Task: estimate the SevenNet-0+D3(BJ) (machine-learned potential) result for Ca<sub>2</sub>Cs<sub>2</sub>H<sub>2</sub>Cl<sub>3</sub>F (space group Cmcm, No. 63).
Answer: bulk modulus 29 GPa

Q: What does SOGGA give for NiVSi (space group P-62m, No. 189) (remark: not the ground state)?
A: The volume is 11.8 Å³ per atom.